{"formula": "La4CO3", "sg": "P2/c", "xc": "DFT (r2SCAN)", "states at the Fermi level [per eV per atom]": 0.31}
{"formula": "SmPtSi", "sg": "I41md", "xc": "DFT (r2SCAN)", "volume [Å³/atom]": 20.8}
{"formula": "TiZrCa2As4", "sg": "P2/m", "xc": "DFT (r2SCAN)", "computed band gap [eV]": 0.00}
{"formula": "MnY3S6", "sg": "Cmc21", "xc": "r2SCAN shifted to the HSE06 gap", "refractive index at long wavelengths": 2.74, "electronic permittivity": 7.50, "refractive index at 589 nm": 2.43, "birefringence at long wavelengths": 0.432, "birefringence at 589 nm": 0.330, "onset of direct absorption at 1 per μm [eV]": 0.87}
{"formula": "BiCa4AsO", "sg": "I4mm", "xc": "DFT (r2SCAN)", "energy of formation [eV/atom]": -1.84}
{"formula": "VPO4", "sg": "P63mc", "xc": "r2SCAN+U shifted to the HSE06 gap", "refractive index at long wavelengths": 1.50, "electronic permittivity": 2.26, "refractive index at 589 nm": 1.53, "birefringence at long wavelengths": 0.002, "birefringence at 589 nm": 0.004, "Abbe number": 26}
{"formula": "Cs2ZnMnCl6", "sg": "Fm-3m", "xc": "hybrid DFT (HSE06)", "sizes of the largest moments within atomic spheres (Mn) [μB]": 4.50}
{"formula": "CoBaGe2", "sg": "Cmcm", "xc": "DFT (r2SCAN)", "field gradient Vzz (Ba) [×10²¹ V/m²]": 1.69, "field gradient's asymmetry (Ba)": 0.36, "quadrupole coupling size (Ba) [MHz]": 9.67, "highest NQR line (Ba) [MHz]": 4.94, "field gradient Vzz (Co) [×10²¹ V/m²]": 1.48, "field gradient's asymmetry (Co)": 0.55}
{"formula": "KRb3Cs2Br6", "sg": "C2/m", "xc": "r2SCAN+rVV10", "volume [Å³/atom]": 41.7}
{"formula": "RuCs5O4F2", "sg": "Amm2", "xc": "r2SCAN+rVV10", "volume [Å³/atom]": 25.1}
{"formula": "La5Li5Si4N12", "sg": "P-4b2", "xc": "r2SCAN + spin-orbit coupling", "r2SCAN gap with the coupling [eV]": 2.87}
{"formula": "Ag6ZnAl5", "sg": "C2/m", "xc": "DFT (r2SCAN)", "width of hyperbolic range [eV]": 0.00, "mean interband ε2 from 800 to 2500 nm": 35}